With DFT-HSE06, we obtain for Mg₃SnSi₂O₈ in No. 12 (+2% equibiaxial strain in (100), other strain components zero) a nearest-neighbor distance averaged over all atoms of 1.791 angstrom, a shortest bond length from O to its first coordination sphere of 1.634 angstrom and a longest O bond length in the first coordination shell of 1.668 angstrom.